First-principles data

strontium silver aluminum silicide SrAgAl4Si2 (space group R-3m, No. 166), spin-orbit: if heavy
functional: phonons alone in r²SCAN, at 300 K
phonon-limited resistivity at 300 K in r2SCAN, with any correction for spin-orbit coupling: 24.16 μΩ cm
mean free path of electrons at 300 K in r2SCAN, with any correction for spin-orbit coupling: 15.3 nm

YNi4B (space group P6/mmm), spin-orbit: if heavy
functional: phonons alone in r²SCAN, at 300 K
phonon-limited resistivity at 300 K in r2SCAN, with any correction for spin-orbit coupling: 18.23 μΩ cm
mean free path of electrons at 300 K in r2SCAN, with any correction for spin-orbit coupling: 9.5 nm

LiAg6Au (space group P4/mmm), spin-orbit: if heavy
functional: the Boltzmann equation for a metal (on r²SCAN's electron-phonon coupling, with PBEsol's spin-orbit correction)
phonon-limited resistivity at 300 K in r2SCAN, with any correction for spin-orbit coupling: 3.51 μΩ cm
phonon-limited resistivity at 300 K along the best direction in r2SCAN, with any correction for spin-orbit coupling: 2.91 μΩ cm
ratio of the highest to the lowest resistivity by direction in r2SCAN, with any correction for spin-orbit coupling: 1.34
mean free path of electrons at 300 K in r2SCAN, with any correction for spin-orbit coupling: 30.2 nm
Drude lifetime of the electrons at 300 K: 23.9 fs

Y4NiN3 (space group Cmcm), spin-orbit: if heavy
functional: phonons alone in r²SCAN, at 300 K
phonon-limited resistivity at 300 K in r2SCAN, with any correction for spin-orbit coupling: 30.12 μΩ cm
mean free path of electrons at 300 K in r2SCAN, with any correction for spin-orbit coupling: 11.3 nm

lead scandium telluride PbSc3Te6 (space group R-3, No. 148), spin-orbit: if heavy
functional: the Boltzmann equation for a metal (on r²SCAN's electron-phonon coupling, with PBEsol's spin-orbit correction)
phonon-limited resistivity at 300 K in r2SCAN, with any correction for spin-orbit coupling: 65.30 μΩ cm
phonon-limited resistivity at 300 K along the best direction: 43.97 μΩ cm
ratio of the highest to the lowest resistivity by direction: 49.71
mean free path of electrons at 300 K in r2SCAN, with any correction for spin-orbit coupling: 8.6 nm
Drude lifetime of the electrons at 300 K in r2SCAN, with any correction for spin-orbit coupling: 19.3 fs
resistivity at 300 K of a square wire 8 nm wide in r2SCAN, with any correction for spin-orbit coupling: 71.4 μΩ cm

ScTi2B2N2 (space group P6_3/mmc, No. 194), spin-orbit: if heavy
functional: phonons alone in r²SCAN, at 300 K
phonon-limited resistivity at 300 K in r2SCAN, with any correction for spin-orbit coupling: 33.73 μΩ cm
mean free path of electrons at 300 K in r2SCAN, with any correction for spin-orbit coupling: 5.1 nm

YTh3C2As2 (space group R-3m, No. 166), spin-orbit: if heavy
functional: the Boltzmann equation for a metal (on r²SCAN's electron-phonon coupling, with PBEsol's spin-orbit correction)
phonon-limited resistivity at 300 K in r2SCAN, with any correction for spin-orbit coupling: 116.84 μΩ cm
phonon-limited resistivity at 300 K along the best direction in r2SCAN, with any correction for spin-orbit coupling: 83.87 μΩ cm
ratio of the highest to the lowest resistivity by direction in r2SCAN, with any correction for spin-orbit coupling: 6.51
mean free path of electrons at 300 K in r2SCAN, with any correction for spin-orbit coupling: 3.3 nm
Drude lifetime of the electrons at 300 K in r2SCAN, with any correction for spin-orbit coupling: 6.4 fs
resistivity at 300 K of a square wire 8 nm wide in r2SCAN, with any correction for spin-orbit coupling: 108.5 μΩ cm

211 MAX phase vanadium aluminum carbide, spin-orbit: if heavy
functional: phonons alone in r²SCAN, at 300 K
phonon-limited resistivity at 300 K in r2SCAN, with any correction for spin-orbit coupling: 18.59 μΩ cm
mean free path of electrons at 300 K in r2SCAN, with any correction for spin-orbit coupling: 7.0 nm

scandium hafnium titanium nitride ScHfTiN3 (space group P3m1, No. 156), spin-orbit: if heavy
functional: the Boltzmann equation for a metal (on r²SCAN's electron-phonon coupling, with PBEsol's spin-orbit correction)
phonon-limited resistivity at 300 K in r2SCAN, with any correction for spin-orbit coupling: 28.97 μΩ cm
phonon-limited resistivity at 300 K along the best direction in r2SCAN, with any correction for spin-orbit coupling: 26.20 μΩ cm
ratio of the highest to the lowest resistivity by direction in r2SCAN, with any correction for spin-orbit coupling: 1.40
mean free path of electrons at 300 K in r2SCAN, with any correction for spin-orbit coupling: 4.8 nm
Drude lifetime of the electrons at 300 K in r2SCAN, with any correction for spin-orbit coupling: 6.6 fs
resistivity at 300 K of a square wire 8 nm wide in r2SCAN, with any correction for spin-orbit coupling: 38.2 μΩ cm

Ca7YPd8 (space group Pm-3m), spin-orbit: if heavy
functional: phonons alone in r²SCAN, at 300 K
phonon-limited resistivity at 300 K in r2SCAN, with any correction for spin-orbit coupling: 8.22 μΩ cm
mean free path of electrons at 300 K in r2SCAN, with any correction for spin-orbit coupling: 28.5 nm

chromium aluminum boride Cr4AlB4 (space group Immm, No. 71), spin-orbit: if heavy
functional: phonons alone in r²SCAN, at 300 K
phonon-limited resistivity at 300 K in r2SCAN, with any correction for spin-orbit coupling: 26.75 μΩ cm
mean free path of electrons at 300 K in r2SCAN, with any correction for spin-orbit coupling: 9.8 nm

nickel cobalt sulfide Ni5CoS4 (space group C2, No. 5), spin-orbit: if heavy
functional: phonons alone in r²SCAN, at 300 K
phonon-limited resistivity at 300 K in r2SCAN, with any correction for spin-orbit coupling: 27.70 μΩ cm
mean free path of electrons at 300 K in r2SCAN, with any correction for spin-orbit coupling: 7.6 nm